Calculated properties

According to PBEsol (partly with r2SCAN force constants) + T-matrix and Boltzmann transport, erbium substituting for aluminum (Er_Al) in 2H-AlN (charge state 0, defect concentration 1×10²⁰ cm⁻³, T = 300 K, within the RTA) (remark: the same calculation in r2SCAN missed its lab check) has a phonon frequency at 50% cumulative lattice thermal conductivity of 7.0 THz and a phonon mean free path Λ corresponding to a normalized cumulative thermal conductivity of 50% of 44 nm.

At the DFT (r2SCAN) level, a Zn atom (neighbours O at 1.89, 1.90 and 1.91 Å; nearest metal In at 3.15 Å; 2.27 Å from the defect) at an O vacancy (charge +1; the missing O was bonded to 2 In, 1 Ga and 1 Zn; nearest metals In at 2.1 Å, Zn at 2.3 Å, In at 2.6 Å, In at 3.2 Å and Ga at 3.2 Å) in amorphous oxide with a metal composition of In:Ga:Zn = 5:1:3 (remark: not checked against measurements; a learned potential made the glass; it may ionize in a larger cell; the isotropic part lacks core polarization; this form is never the stable one in HSE06) shows a zinc-67 isotropic hyperfine constant of 23.9 MHz, a principal value of A(⁶⁷Zn) with the smallest magnitude of 20.2 MHz, a principal ⁶⁷Zn hyperfine coupling constant of intermediate magnitude of 20.9 MHz and a principal ⁶⁷Zn hyperfine coupling constant of largest magnitude of 30.5 MHz.

According to rev-vdW-DF2//r2SCAN+rVV10, the reaction Ru(tmm)(CO)3 → Ru(tmm)(CO)2* + CO* (Ru(tmm)(CO)3 = tricarbonyl(trimethylenemethane)ruthenium) at a full inhibitor layer of butylamine (bound by BuNH2 → C4H10N* + ½ H2; 6.1 per nm²), less one molecule per cell, on clean (111) surface of copper (1.48 nm² surface unit cell) (remark: not checked against measurements) has a ΔE_rxn (separated reactants → adsorbed products) of 2.60 eV.

According to r2SCAN+rVV10, a C atom (bonded to 3 H and C) of intact adsorbed EtSH on bare Ir(111) (coverage 0.98 per nm²) has a shortest C-H bond distance of 1.09 Å, a d_max(C–H) of 1.10 Å, a d(C–C) of 1.51 Å and a perpendicular height above the outermost heavy atom of the adsorbate-free substrate of 3.4 Å.